Simulation summary

r2SCAN ΔSCF run on cubic BN, H–Be defect pair (H_i–Be_B), charge 0, atom: Be with 1 H at 1.40 Å and 3 N at 1.56 to 1.63 Å, part of the defect (remark: such values missed their lab check, which had only other elements; functionals differ on Be's initial-state shifts) finished: initial-state contribution to the Be 1s core-level shift relative to substitutional Be on the B site in charge state -1 = 2.00 eV, core-hole screening contribution to the Be 1s binding-energy shift with respect to substitutional Be_B with charge -1 = 0.02 eV